First-principles data

Calculations on Al₃PtTi₂ in No. 166 with SevenNet-0 (machine-learned potential) yield a lowest ω_opt(Γ) (< 0 if imaginary) of 81.07 1/cm.
Calculations on Ag₅La in No. 216 with DFT-PBEsol yield a lowest ω_opt(Γ) (< 0 if imaginary) of 56.52 1/cm.
With r2SCAN+D3(BJ), we obtain for SnHf₂Se₄Te₂ in No. 156 (in the unit cell of Hf₂TiSe₄Te₂) a lowest ω_opt(Γ) (< 0 if imaginary) of 17.98 1/cm.
With DFT-PBEsol, we obtain for ScYCS in No. 160 a lowest ω_opt(Γ) (< 0 if imaginary) of 171.1 1/cm.
With HSE06+D3(BJ), we obtain for CoAsO₄ in No. 12 (under 4 GPa pressure) a lowest ω_opt(Γ) (< 0 if imaginary) of 253.8 1/cm.
Calculations on Ta2NbWRu2 in Cmmm (at 5 GPa) with DFT-HSE06 yield a lowest ω_opt(Γ) (< 0 if imaginary) of 104.8 1/cm.
With SevenNet-0 (machine-learned potential), we obtain for Pb2ZrHfO6 in R3m a lowest ω_opt(Γ) (< 0 if imaginary) of -74.23 1/cm.
Calculations on CsRbLi2Se2 in P4mm with SevenNet-l3i5 (machine-learned potential) yield a lowest ω_opt(Γ) (< 0 if imaginary) of 56.15 1/cm.
With PET-OMAD-S (machine-learned potential), we obtain for Pb₂BaN₂ in No. 164 a lowest ω_opt(Γ) (< 0 if imaginary) of 55.72 1/cm.
Calculations on KBiSe2 in R3m with DFT (LDA) yield a lowest ω_opt(Γ) (< 0 if imaginary) of 70.62 1/cm.
With DFT-r2SCAN, we obtain for Ba4N2HBr in R-3m (-1.5% biaxial strain in the (0001) plane) a lowest ω_opt(Γ) (< 0 if imaginary) of 25.76 1/cm, a mean high-frequency relative permittivity of 5.468 and a polarization-averaged long-wavelength refractive index of 2.338.
With DFT-PBEsol, we obtain for CaPbF₄ in No. 123 a lowest ω_opt(Γ) (< 0 if imaginary) of 100.5 1/cm, a mean high-frequency relative permittivity of 2.894, a directionally averaged lattice thermal conductivity κ_L at 300 K of 2.186 W m-1 K-1, a κ_lat ⊥ c at 300 K of 2.373 W m-1 K-1, a c-axis lattice thermal conductivity at 300 K of 1.812 W m-1 K-1 and a directionally averaged lattice thermal conductivity at 300 K without isotope scattering of 2.187 W m-1 K-1.
Calculations on Au₈TiZrSc₂ in No. 139 with PET-OMat-S (machine-learned potential) yield a lowest ω_opt(Γ) (< 0 if imaginary) of 45.47 1/cm.
With PET-MAD-S 1.6 (machine-learned potential), we obtain for Cu2HgTiSSe3 in Cm a lowest ω_opt(Γ) (< 0 if imaginary) of 36.88 1/cm.
Calculations on Cd2Hg2ZnSe5 in R3m (-1.2% biaxial strain in the (10-10) plane) with DFT-r2SCAN yield a lowest ω_opt(Γ) (< 0 if imaginary) of 15.58 1/cm.
With PET-OMat-S (machine-learned potential), we obtain for Al₃Pt₂ in No. 139 (in the unit cell of Co₂Al₃) a lowest ω_opt(Γ) (< 0 if imaginary) of 93.16 1/cm.
With BEEF-vdW, we obtain for Mo₂TaTi in No. 216 a lowest ω_opt(Γ) (< 0 if imaginary) of 160.5 1/cm.
Calculations on zinc-blende MgSe in F-43m (-1.5% biaxial strain in the (110) plane) with DFT-PBEsol yield a lowest ω_opt(Γ) (< 0 if imaginary) of 274.9 1/cm, a directionally averaged lattice thermal conductivity κ_L at 300 K of 17.27 W m-1 K-1 and a directionally averaged lattice thermal conductivity at 300 K without isotope scattering of 18.41 W m-1 K-1.
Calculations on AlGa₂InSb₄ in No. 160 with DFT-PBEsol yield a lowest ω_opt(Γ) (< 0 if imaginary) of 30.82 1/cm.
Calculations on Bi₄AuIn₃ in No. 121 with PET-OMAD-S (machine-learned potential) yield a lowest ω_opt(Γ) (< 0 if imaginary) of 14.10 1/cm.
With DFT-r2SCAN, we obtain for GePb₉ in No. 160 a lowest ω_opt(Γ) (< 0 if imaginary) of 13.48 1/cm.
Calculations on IrLa₆O₁₂ in No. 148 with DFT-r2SCAN yield a lowest ω_opt(Γ) (< 0 if imaginary) of 84.29 1/cm.
With SevenNet-l3i5 (machine-learned potential), we obtain for NiCo₂Ge₂ in No. 160 a lowest ω_opt(Γ) (< 0 if imaginary) of 132.6 1/cm.
Calculations on GaInBSb₃ in No. 9 with DFT-PBEsol yield a lowest ω_opt(Γ) (< 0 if imaginary) of 44.52 1/cm.
Calculations on KVI3 in P63/mmc with DFT-HSE06 (remark: not the ground state) yield a lowest ω_opt(Γ) (< 0 if imaginary) of -28.37 1/cm.
With DFT-PBEsol, we obtain for Zr₂NbCN₂ in No. 107 a lowest ω_opt(Γ) (< 0 if imaginary) of 163.0 1/cm.
With DFT-HSE06, we obtain for CaAuLiGe2 in I-4m2 a lowest ω_opt(Γ) (< 0 if imaginary) of 73.88 1/cm.
Calculations on La2CoNiO6 in R-3 (+1.2% shear strain between [11-20] and [1-100]) with DFT-PBEsol (remark: doubtful) yield a lowest ω_opt(Γ) (< 0 if imaginary) of 43.03 1/cm.
With DFT-PBEsol, we obtain for La2W4SiGe3C2 in I4mm (+0.8% uniaxial strain along [110]) a lowest ω_opt(Γ) (< 0 if imaginary) of 82.17 1/cm.
With DFT-PBEsol, we obtain for Y2AgAuTe in P-6m2 (at 3 GPa) a lowest ω_opt(Γ) (< 0 if imaginary) of 43.11 1/cm.
With DFT-r2SCAN, we obtain for lead metastannate in No. 62 a lowest ω_opt(Γ) (< 0 if imaginary) of -43.06 1/cm.
Calculations on Ir₅Ta in No. 12 (in the unit cell of TaPt₅) with MACE-MPA-0 (machine-learned potential) yield a lowest ω_opt(Γ) (< 0 if imaginary) of 65.42 1/cm.